Computed values

We ran hybrid DFT (HSE06) on Fr3OI [P63/mmc] and found that its calculated smallest direct gap is 2.354 eV.